* RhAl<sub>2</sub> (I4/mmm): r²SCAN mean density of states in a window of roughly ±0.4 eV centred on E<sub>F</sub> 0.306 states/eV per atom